{"compound": "HgInBr", "space_group": "F-43m", "system": "on the lattice of HgInI", "method": "HSE06 hybrid DFT", "theoretical energy gap [eV]": 1.95}
{"compound": "Ti3Pt3SnSi2", "space_group": "Imm2", "method": "HSE06 hybrid DFT", "theoretical energy gap [eV]": 1.61}
{"compound": "Zr6C", "space_group": "P-31m", "method": "DFT-LDA", "theoretical energy gap [eV]": 0.00}
{"compound": "BeCdSeTe", "space_group": "Pmm2", "system": "biaxially strained by +1.5% in the (100) plane, cell otherwise fixed", "method": "HISS", "theoretical energy gap [eV]": 2.02}
{"compound": "TaNbTi2C2", "space_group": "P3m1", "system": "using the TaNbMo2C2 cell parameters", "method": "GGA-PBEsol", "theoretical energy gap [eV]": 0.00}
{"compound": "Ag4Zn2Ge", "space_group": "Cmmm", "method": "HSE06 hybrid DFT", "theoretical energy gap [eV]": 0.00}
{"compound": "Fe2Co3Ge", "space_group": "P-3m1", "method": "HSEsol", "theoretical energy gap [eV]": 0.00}
{"compound": "Ga2TeS", "space_group": "R3m", "method": "HSE06+D3(BJ)", "theoretical energy gap [eV]": 1.21}
{"compound": "Sn2Ge3Si3", "space_group": "Cmm2", "method": "HSE06 hybrid DFT", "remark": "doubtful", "theoretical energy gap [eV]": 0.28}
{"compound": "Cd3Se2Te", "space_group": "Imm2", "method": "r2SCAN meta-GGA", "theoretical energy gap [eV]": 0.91}
{"compound": "YCrO3", "space_group": "R-3c", "method": "HSE06 hybrid DFT", "remark": "not the ground state", "theoretical energy gap [eV]": 4.09}
{"compound": "HfTiS4", "space_group": "P-3m1", "system": "+2.4% biaxial strain parallel to (0001)", "method": "r2SCAN0", "theoretical energy gap [eV]": 2.01}